Relaxed structures from a DFT study of a Si dangling bond (backed by one Ge, one O and one Si) near the interface of HfO2/SiO2 on Si0.5Ge0.5(001) strained to Si

They can include metastable forms and reference structures, such as a clean host or a free molecule. Learned potentials proposed many of the starting structures, and made any amorphous part.

A reaction's end (Ge40H5Hf33O131Si82, net moment 1 μB), relaxed in r2SCAN:
291
Lattice="10.8885 0 0 0 10.8885 0 1.0953 -0.3708 38.3968" pbc="T T T"
O 8.321 8.126 0.005
Si 9.47 9.271 0.146
Si 4.042 3.836 0.175
Si 1.579 1.76 0.277
Si 1.933 6.996 0.298
Si 7.238 6.964 0.333
Si 7.493 1.805 0.447
Si 9.11 3.613 0.436
Si 3.941 9.382 0.407
Si 2.799 0.132 1.528
Si 5.644 2.738 1.547
Si 0.18 8.089 1.457
Ge 5.639 8.22 1.53
Si 8.493 0.039 1.567
Si 3.033 5.449 1.595
Ge 0.062 2.807 1.684
Si 8.3 5.403 1.68
Si 4.253 1.394 2.924
Si 9.739 6.781 2.95
Ge 1.522 9.507 2.897
Ge 1.548 4.184 3.004
Ge 4.311 6.842 3.023
Ge 7.03 9.614 2.95
Ge 9.745 1.321 3.114
Ge 6.916 4.086 3.068
Si 5.568 0.016 4.342
Si 2.912 2.737 4.317
Si 2.92 8.226 4.344
Si 8.376 8.165 4.299
Si 8.349 2.736 4.405
Si 0.151 5.484 4.414
Ge 5.625 5.486 4.497
Ge 0.238 10.843 4.464
Ge 1.609 1.408 5.818
Ge 6.969 1.358 5.752
Ge 4.179 4.092 5.805
Si 9.705 4.09 5.792
Ge 1.562 6.847 5.751
Ge 7.056 6.878 5.833
Si 4.26 9.549 5.776
Ge 9.658 9.5 5.799
Si 2.947 0.013 7.194
Si 8.337 0.023 7.172
Ge 5.606 2.736 7.182
Si 11.04 2.728 7.184
Si 8.384 5.445 7.197
Si 2.888 5.503 7.192
Si 5.598 8.197 7.19
Ge 11.065 8.162 7.211
Ge 4.256 1.383 8.631
Si 9.68 1.365 8.564
Ge 1.538 4.114 8.566
Ge 6.986 4.114 8.6
Si 4.258 6.819 8.579
Ge 9.686 6.807 8.644
Ge 7.003 9.546 8.583
Ge 1.558 9.562 8.602
Ge 5.663 0.028 10.037
Si 10.987 -0.014 9.959
Si 8.332 2.7 9.967
Si 2.932 2.813 9.986
Si 5.58 5.455 9.988
Si 2.935 8.177 9.973
Si 8.345 8.205 10.025
Ge 11.069 5.441 10.055
Ge 1.533 1.375 11.23
Si 4.284 4.121 11.444
Ge 9.612 4.071 11.405
Ge 6.959 6.812 11.382
Ge 1.579 6.86 11.424
Ge 4.286 9.52 11.41
Si 9.67 9.549 11.44
Ge 7.025 1.397 11.498
Si 2.909 0.091 12.641
Ge 11.034 2.644 12.702
Si 2.962 5.515 12.817
Si 8.29 5.472 12.81
Si 11.042 8.196 12.799
Si 8.327 -0.046 12.912
Si 5.608 2.752 12.873
Ge 5.657 8.174 12.907
Ge 1.539 4.079 14.014
Ge 1.601 9.616 14.038
Si 4.23 1.318 14.149
Si 9.68 6.827 14.159
Ge 9.733 1.294 14.256
Ge 6.954 4.129 14.306
Ge 4.195 6.88 14.376
Ge 7.02 9.529 14.473
Si 10.885 5.228 15.344
Si 2.629 2.514 15.367
Si 0.533 0.199 15.517
Si 8.691 2.989 15.487
Si 3.254 8.794 15.524
Si 5.039 10.443 15.509
Si 5.835 5.775 15.65
Si 8.248 7.837 15.764
O 1.555 1.409 15.928
O 9.804 4.117 15.956
O 7.041 6.787 16.083
H 0.746 5.879 16.442
O 3.097 3.304 16.715
O 8.154 2.228 16.83
H 5.274 0.036 16.903
O 11.201 10.283 16.935
O 2.489 8.684 17.005
O 5.134 5.41 17.075
O 8.941 8.063 17.251
Si 1.291 9.373 17.875
Si 7.877 2.723 18.341
Si 2.614 3.368 18.258
O 6.49 3.554 18.286
O 10.051 5.903 18.333
O 1.09 3.968 18.373
Si 5.321 4.652 18.474
Si 9.806 7.495 18.51
O 11.24 8.242 18.554
O 9.254 3.46 18.826
O 2.698 1.885 18.878
O 3.832 4.201 18.966
Si 10.532 4.481 18.963
O 1.977 10.247 19.054
O 7.494 1.486 19.285
O 5.939 5.591 19.646
Si 2.093 0.764 19.851
O 9.026 7.746 19.948
O 0.597 1.296 20.226
O 6.702 10.071 20.314
O 10.768 4.719 20.539
Si 7.567 0.547 20.58
O 9.161 0.256 20.782
Si 6.415 5.189 21.142
O 2.964 0.599 21.201
Si 10.423 1.039 21.388
O 7.865 4.536 21.402
Si 9.231 7.993 21.541
Hf 6.037 8.798 21.637
O 5.324 4.148 21.782
O 6.416 6.659 21.853
O 10.404 8.95 21.912
O 7.106 1.22 21.969
O 3.297 5.759 22.001
Hf 9.757 4.47 22.144
O 10.063 2.42 22.239
O 4.186 8.235 22.229
O 9.357 6.581 22.398
O 7.894 8.571 22.38
O 2.881 3.149 22.507
Si 3.927 4.365 22.53
O 1.588 7.694 22.487
O 11.081 0.282 22.667
Si 3.052 7.184 22.707
O 5.434 10.277 22.903
Hf 3.178 1.037 23.111
O 11.327 4.817 23.474
Hf 0.728 9.235 23.45
O 2.62 9.96 23.618
Hf 7.621 6.637 23.66
Hf 6.613 0.855 23.855
O 4.934 1.958 23.91
O 1.626 1.814 24.069
O 3.878 4.599 24.189
O 6.507 5.009 24.156
Hf 10.471 1.543 24.286
O 8.444 1.983 24.338
O 8.897 4.869 24.281
O 3.383 7.206 24.383
O 5.919 7.616 24.379
Hf 1.88 3.83 24.502
Hf 4.478 9.194 24.451
O 11.5 7.832 24.992
Hf 10.469 6.034 25.06
O 8.77 7.455 25.115
O 10.673 10.605 25.065
O 6.261 10.151 25.215
Hf 7.543 3.609 25.342
Hf 5.078 5.926 25.319
O 3.754 0.336 25.392
O 11.035 3.076 25.59
O 1.417 5.482 25.797
O 6.615 1.674 25.872
Hf 4.577 2.202 26.043
O 2.752 3.014 26.233
O 5.627 4.013 26.269
Hf 2.195 7.319 26.34
O 3.754 8.774 26.359
O 6.74 6.276 26.659
O 3.798 6.024 26.845
O 9.828 5.998 26.938
O 8.646 9.769 26.852
Hf 6.865 -0.238 27.074
Hf 8.342 7.585 27.108
Hf 10.566 10.422 27.117
O 1.496 0.777 27.185
O 8.035 3.758 27.237
O 1.321 9.121 27.201
Hf 3.063 10.476 27.231
O 9.965 1.453 27.365
Hf 0.979 2.718 27.484
O 4.726 0.901 27.684
O 6.53 8.825 27.877
Hf 6.549 4.918 28.222
O 1.982 6.904 28.404
O 10.013 7.943 28.354
O 7.303 1.136 28.517
O 10.429 3.914 28.531
Hf 8.915 2.497 28.703
O 2.277 3.797 28.657
O 4.941 3.679 28.797
Hf 3.419 5.477 28.828
O 8.064 6.171 28.881
Hf 9.997 5.855 29.081
O 5.264 6.397 29.18
O 2.812 9.72 29.199
O 10.66 10.334 29.206
Hf 0.872 8.511 29.309
Hf 5.637 1.886 29.529
O 0.966 1.869 29.686
O 7.337 3.467 29.733
Hf 5.812 8.336 29.703
O 5.449 10.487 29.99
O 3.768 1.51 30.228
O 11.111 6.935 30.448
Hf 2.398 2.972 30.532
O 9.315 1.878 30.6
O 2.947 5.12 30.723
O 7.43 8.221 30.681
Hf 3.646 10.37 30.845
Hf 10.937 0.49 30.913
O 9.581 4.663 31.065
O 4.447 8.467 31.212
O 0.957 9.357 31.22
O 5.888 2.503 31.569
Hf 7.97 3.237 31.721
O 1.989 0.846 31.93
O 1.095 3.681 31.991
Si 10.614 4.498 32.287
Si 7.755 8.409 32.251
O 3.543 3.377 32.414
O 7.119 4.924 32.396
O 9.21 7.838 32.525
Hf 11.201 7.868 32.476
O 9.918 0.098 32.609
O 2.435 7.213 32.618
O 7.501 9.951 32.64
Si 4.874 2.592 32.849
Hf 2.547 5.176 32.795
O 7.837 1.702 32.957
O 11.277 5.805 32.958
O 3.263 9.828 33.03
O 6.54 7.593 33.061
Si 8.445 0.246 33.25
O 4.299 1.107 33.215
Hf 4.12 7.939 33.242
Si 2.786 0.463 33.317
O 4.779 5.941 33.263
O 9.786 3.574 33.377
Si 6.429 5.939 33.409
O 5.492 3.288 34.191
O 11.226 8.755 34.248
O 1.96 0.753 34.637
O 2.547 5.264 34.751
O 7.245 5.859 34.816
O 8.285 0.064 34.875
Si 10 3.424 35.042
O 3.579 7.682 35.202
O 11.524 2.859 35.37
O 3.499 2.535 35.636
O 8.777 2.522 35.572
O 9.693 4.913 35.567
O 9.335 7.463 35.562
Si 5.127 2.774 35.714
Si 10.818 8.169 35.691
O 6.172 1.48 35.85
Si 1.971 1.938 35.759
Si 8.549 6.062 35.782
Si 2.552 6.506 35.783
Si 7.826 1.238 35.887
O 1.046 7.047 36.023
H 4.727 8.975 36.415
H 5.534 10.367 36.686
O 10.863 9.234 36.944
O 5.495 3.761 36.953
O 5.385 9.449 36.981
O 1.885 1.238 37.213
O 2.916 5.889 37.239
O 7.924 5.964 37.273
O 8.13 0.775 37.389
H 10.696 3.666 37.503
O 3.973 7.913 38.263
O 3.943 2.362 38.354

A reaction's end (Ge40H5Hf33O131Si82, net moment 1 μB), relaxed in r2SCAN:
291
Lattice="10.8885 0 0 0 10.8885 0 1.0953 -0.3708 38.3968" pbc="T T T"
O 2.837 2.713 0.056
Si 4.023 3.829 0.141
O 8.298 8.094 0.127
Si 1.583 1.696 0.244
Si 1.968 7.017 0.214
Si 9.457 9.231 0.151
Si 4.051 9.389 0.236
Si 7.202 6.922 0.347
Si 7.472 1.762 0.398
Si 9.114 3.576 0.424
Si 0.206 8.068 1.446
Si 2.818 0.047 1.496
Si 5.637 2.709 1.534
Si 8.458 0.006 1.576
Si 3.013 5.451 1.575
Ge 5.591 8.164 1.566
Ge 0.06 2.747 1.675
Si 8.304 5.361 1.687
Si 4.241 1.341 2.901
Si 9.758 6.749 2.933
Ge 1.529 9.479 2.889
Ge 1.54 4.156 2.968
Ge 4.296 6.789 3.041
Ge 7.003 9.559 2.95
Ge 9.731 1.283 3.108
Ge 6.915 4.046 3.061
Si 5.571 -0.011 4.35
Si 2.905 2.706 4.308
Si 8.38 8.13 4.304
Si 8.344 2.7 4.437
Si 0.158 5.447 4.413
Si 2.908 8.187 4.377
Ge 5.62 5.435 4.512
Ge 0.24 10.802 4.463
Ge 6.965 1.316 5.768
Ge 1.6 1.375 5.806
Ge 4.176 4.047 5.808
Si 9.711 4.064 5.799
Ge 1.556 6.802 5.765
Ge 7.054 6.837 5.826
Si 4.263 9.52 5.783
Ge 9.665 9.463 5.798
Si 2.94 -0.013 7.205
Si 8.343 -0.013 7.192
Ge 5.608 2.7 7.205
Si 11.048 2.699 7.199
Si 8.383 5.417 7.211
Si 2.891 5.465 7.214
Ge 11.065 8.127 7.232
Si 5.607 8.164 7.201
Ge 4.254 1.35 8.644
Si 9.687 1.334 8.578
Ge 1.543 4.079 8.585
Ge 6.989 4.082 8.614
Si 4.267 6.786 8.592
Ge 1.559 9.53 8.613
Ge 7.01 9.507 8.596
Ge 9.685 6.775 8.658
Si 10.996 -0.042 9.98
Si 8.336 2.671 9.99
Si 2.936 2.782 10.017
Si 5.589 5.427 10.01
Si 2.94 8.148 9.99
Ge 5.669 -0.002 10.055
Ge 11.073 5.411 10.078
Si 8.348 8.17 10.056
Ge 1.537 1.344 11.252
Ge 9.615 4.043 11.423
Ge 1.585 6.832 11.438
Ge 6.964 6.78 11.407
Ge 4.293 9.49 11.422
Ge 7.028 1.366 11.514
Si 4.293 4.094 11.464
Si 9.678 9.519 11.458
Si 2.917 0.063 12.67
Ge 11.04 2.617 12.73
Si 8.293 5.439 12.848
Si 2.968 5.492 12.839
Si 11.051 8.166 12.819
Si 8.331 -0.073 12.932
Si 5.619 2.727 12.898
Ge 5.663 8.15 12.93
Ge 1.545 4.057 14.03
Ge 1.608 9.585 14.055
Si 4.237 1.296 14.173
Si 9.69 6.799 14.178
Ge 9.736 1.265 14.273
Ge 6.955 4.096 14.342
Ge 4.198 6.863 14.392
Ge 7.027 9.501 14.492
Si 2.633 2.499 15.395
Si 10.896 5.204 15.373
Si 0.538 0.17 15.54
Si 8.695 2.95 15.528
Si 5.053 10.426 15.535
Si 3.257 8.777 15.556
Si 5.83 5.755 15.681
Si 8.262 7.812 15.789
O 1.559 1.383 15.917
O 9.812 4.086 15.949
O 7.053 6.758 16.073
H 0.766 5.854 16.46
O 3.086 3.297 16.728
H 5.302 0.018 16.923
O 8.174 2.18 16.858
O 11.206 10.252 16.941
O 2.496 8.676 17.022
O 5.102 5.429 17.087
O 8.955 8.053 17.253
Si 1.296 9.359 17.912
O 6.501 3.579 18.195
Si 2.607 3.357 18.287
O 10.048 5.889 18.312
Si 7.867 2.722 18.365
O 1.086 3.966 18.376
Si 5.326 4.651 18.488
Si 9.808 7.476 18.535
O 11.248 8.214 18.552
O 9.253 3.455 18.816
O 2.689 1.866 18.872
O 3.84 4.184 18.968
Si 10.528 4.479 18.99
O 1.976 10.248 19.065
O 7.422 1.522 19.316
O 5.959 5.58 19.639
Si 2.09 0.764 19.887
O 9.017 7.744 19.941
O 0.593 1.299 20.228
O 6.684 10.081 20.322
O 10.765 4.738 20.547
Si 7.545 0.555 20.604
O 9.151 0.294 20.734
O 2.969 0.603 21.216
Si 6.426 5.208 21.157
Si 10.404 1.058 21.391
O 7.87 4.538 21.381
Si 9.229 8.015 21.543
Hf 6.02 8.826 21.683
O 5.319 4.176 21.775
O 6.437 6.688 21.833
O 10.418 8.968 21.859
O 7.11 1.216 21.997
O 3.282 5.773 21.981
O 4.16 8.243 22.119
O 10.051 2.444 22.224
Hf 9.75 4.487 22.177
O 9.35 6.602 22.386
O 7.907 8.605 22.384
O 2.892 3.157 22.5
Si 3.92 4.388 22.529
O 1.574 7.708 22.468
O 11.04 0.294 22.667
Si 3.045 7.211 22.675
O 5.395 10.313 22.925
Hf 3.191 1.054 23.145
Hf 0.716 9.247 23.441
O 11.329 4.837 23.467
O 2.606 9.967 23.609
Hf 7.628 6.682 23.672
Hf 6.608 0.87 23.897
O 4.939 1.991 23.926
O 1.614 1.827 24.054
O 6.508 5.052 24.126
O 3.867 4.638 24.177
Hf 10.461 1.559 24.305
O 8.436 2.009 24.332
O 8.896 4.892 24.265
O 3.392 7.254 24.348
O 5.912 7.669 24.33
Hf 1.876 3.847 24.508
Hf 4.453 9.236 24.484
O 11.494 7.845 24.976
O 10.662 10.614 25.049
Hf 10.465 6.049 25.078
O 8.776 7.479 25.121
O 6.246 10.172 25.239
Hf 7.524 3.636 25.333
Hf 5.076 5.961 25.298
O 3.742 0.357 25.373
O 11.034 3.107 25.581
O 1.424 5.505 25.787
O 6.613 1.7 25.882
Hf 4.577 2.226 26.07
O 2.751 3.032 26.223
O 5.614 4.043 26.228
Hf 2.187 7.343 26.338
O 3.747 8.799 26.37
O 6.737 6.293 26.627
O 3.8 6.061 26.817
O 8.628 9.789 26.85
O 9.835 6.018 26.945
Hf 6.837 -0.247 27.118
Hf 8.331 7.607 27.127
Hf 10.545 10.451 27.111
O 1.486 0.802 27.158
O 8.025 3.785 27.217
O 1.304 9.143 27.187
O 9.947 1.487 27.325
Hf 3.037 10.494 27.254
Hf 0.973 2.741 27.503
O 4.72 0.894 27.672
O 6.541 8.808 27.894
Hf 6.538 4.939 28.213
O 1.979 6.933 28.381
O 9.99 7.96 28.365
O 7.302 1.155 28.509
O 10.413 3.942 28.529
O 2.277 3.822 28.642
Hf 8.903 2.52 28.687
O 4.943 3.668 28.742
Hf 3.409 5.501 28.81
O 8.052 6.186 28.866
Hf 9.988 5.877 29.106
O 5.264 6.401 29.169
O 2.799 9.737 29.203
O 10.639 10.372 29.164
Hf 0.85 8.54 29.303
Hf 5.629 1.892 29.528
O 0.948 1.908 29.63
O 7.33 3.497 29.72
Hf 5.826 8.335 29.754
O 5.465 10.495 29.95
O 3.761 1.526 30.214
O 11.134 6.95 30.437
Hf 2.383 3 30.54
O 9.294 1.902 30.582
O 2.951 5.155 30.688
O 7.473 8.204 30.675
Hf 10.928 0.53 30.891
Hf 3.669 10.374 30.853
O 9.566 4.696 31.083
O 11.771 9.418 31.178
O 4.505 8.518 31.269
O 5.899 2.477 31.557
Hf 7.966 3.251 31.713
O 1.91 0.983 31.894
O 1.101 3.762 31.957
Si 7.82 8.404 32.247
Si 10.625 4.555 32.293
O 3.566 3.446 32.357
O 7.088 4.9 32.416
O 9.274 7.844 32.523
Hf 11.287 7.917 32.486
O 9.976 0.186 32.629
O 2.418 7.293 32.61
O 7.599 9.968 32.568
Si 4.84 2.592 32.802
Hf 2.599 5.314 32.766
O 3.025 9.847 32.881
O 7.86 1.732 32.98
O 11.265 5.86 32.973
O 4.222 1.117 33.136
O 6.627 7.571 33.05
Si 8.482 0.268 33.226
Si 2.703 0.486 33.256
O 4.775 6.011 33.31
O 9.819 3.606 33.392
Si 6.418 5.956 33.406
Hf 4.226 8.112 33.424
O 5.446 3.284 34.157
H 5.15 9.512 34.217
O 11.217 8.744 34.305
O 1.92 0.788 34.608
O 2.435 5.151 34.741
O 7.217 5.815 34.837
O 8.329 0.066 34.855
Si 10.025 3.444 35.038
O 3.396 7.581 35.181
O 11.535 2.885 35.431
O 8.845 2.511 35.62
O 9.676 4.911 35.611
O 9.266 7.467 35.618
Si 1.976 1.941 35.737
O 3.514 2.505 35.683
Si 5.133 2.773 35.673
Si 2.433 6.412 35.741
Si 10.775 8.115 35.699
Si 7.849 1.246 35.831
O 6.245 1.579 35.842
Si 8.512 6.044 35.781
O 11.815 6.94 36.09
O 5.447 3.767 36.953
O 10.828 9.186 36.975
O 1.878 1.229 37.209
O 2.859 5.838 37.231
O 7.905 5.929 37.302
O 5.828 9.58 37.278
H 6.589 10.172 37.324
O 8.121 0.726 37.359
H 10.711 3.654 37.513
O 4.031 7.908 38.235

A reaction's end (Ge40H5Hf33O131Si82, net moment 1 μB), relaxed in r2SCAN:
291
Lattice="10.8885 0 0 0 10.8885 0 1.0953 -0.3708 38.3968" pbc="T T T"
O 8.328 8.123 0.014
Si 9.486 9.264 0.138
Si 4.051 3.857 0.167
Si 2.044 7.106 0.239
Si 1.607 1.755 0.282
Si 7.484 1.79 0.447
Si 9.107 3.579 0.432
Si 7.252 6.956 0.351
Si 4.046 9.41 0.508
Si 0.242 8.115 1.418
Si 5.658 2.756 1.54
Si 8.51 0.039 1.555
Si 2.807 0.137 1.562
Si 3.057 5.504 1.56
Ge 5.691 8.186 1.615
Ge 0.083 2.806 1.671
Si 8.33 5.394 1.665
Si 4.275 1.409 2.931
Si 9.787 6.788 2.913
Ge 1.533 9.513 2.914
Ge 1.572 4.213 2.968
Ge 7.076 9.621 2.981
Ge 9.76 1.327 3.101
Ge 6.94 4.095 3.061
Ge 4.322 6.828 3.06
Si 5.601 0.034 4.349
Si 2.93 2.768 4.305
Si 8.432 8.163 4.295
Si 8.367 2.739 4.396
Si 0.182 5.498 4.399
Si 2.934 8.232 4.357
Ge 0.254 -0.032 4.463
Ge 5.654 5.484 4.51
Ge 1.63 1.426 5.803
Ge 6.997 1.371 5.759
Ge 4.202 4.098 5.811
Si 9.73 4.101 5.777
Ge 1.582 6.851 5.757
Ge 7.091 6.887 5.825
Ge 9.691 9.505 5.805
Si 4.286 9.56 5.774
Si 2.967 0.03 7.186
Si 8.364 0.031 7.171
Ge 5.63 2.742 7.186
Si 11.066 2.742 7.178
Si 2.913 5.512 7.195
Si 8.412 5.455 7.19
Si 5.63 8.205 7.183
Ge 11.093 8.169 7.219
Ge 4.278 1.39 8.632
Si 9.707 1.375 8.562
Ge 1.561 4.123 8.566
Ge 7.012 4.125 8.598
Si 4.286 6.829 8.578
Ge 9.709 6.813 8.645
Ge 1.585 9.573 8.602
Ge 7.029 9.554 8.581
Ge 5.687 0.036 10.035
Si 11.013 -0.004 9.959
Si 8.356 2.71 9.966
Si 2.953 2.821 9.987
Si 5.606 5.465 9.988
Si 2.962 8.188 9.972
Si 8.367 8.211 10.026
Ge 11.092 5.448 10.056
Ge 1.555 1.384 11.233
Si 4.307 4.13 11.442
Ge 9.634 4.08 11.407
Ge 6.982 6.821 11.385
Ge 1.602 6.868 11.421
Ge 4.311 9.529 11.41
Si 9.694 9.556 11.438
Ge 7.047 1.405 11.494
Si 2.932 0.1 12.642
Ge 11.055 2.652 12.704
Si 2.983 5.523 12.817
Si 8.312 5.48 12.813
Si 11.064 8.201 12.798
Si 8.347 -0.038 12.91
Si 5.63 2.76 12.872
Ge 5.678 8.182 12.908
Ge 1.559 4.087 14.015
Ge 1.623 9.622 14.035
Si 4.251 1.327 14.152
Si 9.701 6.833 14.162
Ge 9.751 1.3 14.255
Ge 6.973 4.136 14.307
Ge 4.214 6.887 14.376
Ge 7.039 9.536 14.473
Si 10.904 5.233 15.348
Si 2.644 2.52 15.368
Si 0.55 0.202 15.514
Si 8.707 2.993 15.49
Si 3.271 8.8 15.526
Si 5.059 10.45 15.512
Si 5.85 5.78 15.65
Si 8.264 7.843 15.764
O 1.573 1.41 15.923
O 9.822 4.119 15.955
O 7.057 6.792 16.081
H 0.764 5.881 16.447
O 3.103 3.307 16.72
O 8.165 2.229 16.829
H 5.297 0.043 16.905
O 11.213 10.282 16.927
O 2.501 8.688 17.003
O 5.142 5.415 17.071
O 8.954 8.07 17.25
Si 1.301 9.374 17.873
Si 7.878 2.724 18.34
Si 2.615 3.371 18.262
O 6.49 3.553 18.273
O 10.056 5.906 18.329
O 1.091 3.971 18.376
Si 5.325 4.653 18.471
Si 9.814 7.498 18.511
O 11.249 8.243 18.551
O 9.253 3.464 18.825
O 2.697 1.89 18.884
O 3.835 4.206 18.964
Si 10.532 4.484 18.965
O 1.984 10.251 19.05
O 7.491 1.487 19.282
O 5.943 5.588 19.642
Si 2.091 0.765 19.854
O 9.028 7.746 19.944
O 0.591 1.291 20.223
O 6.693 10.071 20.309
O 10.762 4.721 20.541
Si 7.559 0.546 20.578
O 9.154 0.254 20.778
Si 6.407 5.185 21.143
O 2.959 0.597 21.203
Si 10.416 1.036 21.386
O 7.855 4.531 21.403
Si 9.222 7.991 21.54
Hf 6.025 8.798 21.635
O 5.311 4.147 21.777
O 6.405 6.657 21.852
O 10.392 8.949 21.912
O 7.096 1.217 21.967
O 3.283 5.756 21.996
Hf 9.747 4.467 22.146
O 10.054 2.417 22.235
O 4.175 8.231 22.224
O 9.345 6.579 22.396
O 7.882 8.569 22.374
O 2.868 3.146 22.505
Si 3.913 4.362 22.527
O 1.575 7.692 22.481
O 11.073 0.28 22.665
Si 3.039 7.181 22.703
O 5.424 10.273 22.9
Hf 3.165 1.035 23.116
Hf 0.716 9.23 23.45
O 11.315 4.816 23.474
O 2.608 9.955 23.615
Hf 7.608 6.634 23.659
Hf 6.6 0.852 23.854
O 4.922 1.955 23.908
O 1.61 1.814 24.069
O 3.864 4.597 24.186
O 6.494 5.007 24.153
Hf 10.456 1.539 24.284
O 8.429 1.981 24.334
O 8.884 4.865 24.278
O 3.37 7.202 24.379
O 5.907 7.613 24.377
Hf 4.464 9.19 24.449
Hf 1.867 3.828 24.502
O 11.486 7.825 24.988
Hf 10.453 6.029 25.063
O 8.756 7.45 25.116
O 10.655 10.6 25.061
O 6.243 10.149 25.214
Hf 7.529 3.605 25.342
Hf 5.064 5.922 25.316
O 3.736 0.336 25.386
O 11.017 3.074 25.588
O 1.402 5.477 25.799
O 6.601 1.67 25.871
Hf 4.563 2.198 26.044
O 2.737 3.008 26.23
O 5.612 4.009 26.263
Hf 2.18 7.314 26.339
O 3.737 8.771 26.355
O 6.724 6.268 26.657
O 3.782 6.019 26.841
O 8.626 9.764 26.85
O 9.809 5.989 26.939
Hf 6.843 -0.246 27.076
Hf 8.321 7.581 27.109
Hf 10.545 10.418 27.114
O 1.475 0.773 27.178
O 8.018 3.75 27.238
O 1.3 9.115 27.196
Hf 3.041 10.472 27.227
O 9.944 1.449 27.361
Hf 0.957 2.712 27.482
O 4.709 0.89 27.679
O 6.513 8.815 27.875
Hf 6.53 4.909 28.22
O 1.966 6.899 28.402
O 9.992 7.936 28.351
O 7.284 1.129 28.515
O 10.407 3.907 28.537
Hf 8.896 2.487 28.708
O 2.257 3.782 28.651
O 4.923 3.666 28.785
Hf 3.397 5.463 28.825
O 8.042 6.165 28.883
Hf 9.973 5.847 29.079
O 5.244 6.383 29.177
O 2.783 9.721 29.192
O 10.636 10.327 29.2
Hf 0.85 8.504 29.306
Hf 5.616 1.875 29.527
O 0.934 1.861 29.683
O 7.317 3.461 29.735
Hf 5.788 8.324 29.703
O 5.429 10.482 29.982
O 3.746 1.505 30.223
O 11.085 6.924 30.443
Hf 2.369 2.961 30.533
O 9.284 1.861 30.605
O 2.919 5.099 30.712
O 7.403 8.212 30.686
Hf 3.625 10.361 30.837
Hf 10.912 0.479 30.913
O 9.554 4.64 31.089
O 4.417 8.462 31.194
O 0.926 9.351 31.216
O 5.87 2.489 31.568
Hf 7.944 3.231 31.724
O 1.963 0.85 31.927
O 1.073 3.669 32
Si 10.59 4.479 32.31
Si 7.728 8.399 32.256
O 3.523 3.371 32.404
O 7.092 4.915 32.406
O 9.186 7.834 32.525
Hf 11.179 7.852 32.468
O 9.897 0.089 32.614
O 2.407 7.195 32.571
O 7.477 9.945 32.641
Si 4.852 2.589 32.843
Hf 2.526 5.169 32.793
O 7.82 1.702 32.979
O 11.248 5.796 32.964
O 3.235 9.829 33.008
O 6.515 7.583 33.067
Si 8.423 0.239 33.25
O 4.279 1.107 33.218
Hf 4.075 7.938 33.249
Si 2.765 0.464 33.312
O 4.745 5.933 33.265
O 9.776 3.557 33.414
Si 6.394 5.931 33.416
O 5.467 3.303 34.178
O 11.214 8.711 34.254
O 1.946 0.759 34.636
O 2.481 5.212 34.754
O 7.203 5.841 34.83
O 8.263 0.049 34.879
Si 9.993 3.414 35.077
O 3.441 7.651 35.117
O 11.519 2.855 35.403
O 3.493 2.541 35.642
O 8.803 2.478 35.644
O 9.643 4.895 35.598
O 9.286 7.455 35.564
Si 5.116 2.798 35.704
Si 10.783 8.132 35.693
O 6.168 1.515 35.834
Si 1.971 1.933 35.768
Si 8.504 6.054 35.796
Si 2.484 6.48 35.757
Si 7.803 1.226 35.882
O 11.855 6.974 36.047
O 5.489 3.783 36.944
O 10.849 9.217 36.93
H 5.419 10.386 36.886
O 1.911 1.221 37.22
O 2.955 5.954 37.217
O 7.889 5.979 37.296
O 8.014 0.678 37.405
O 5.983 9.812 37.435
H 10.689 3.64 37.504
H 6.824 10.355 37.581
O 4.126 8.001 38.18
O 3.966 2.365 38.358
